First-principles data

Calculations on the sodium cadmium thorium telluride Na2CdThTe4 (space group P2/m) with r2SCAN yield a calculated band gap of 1.27 eV. With HSE06, we obtain for FH2K3 (space group Immm) (P = 4.5 GPa) a calculated band gap of 5.16 eV.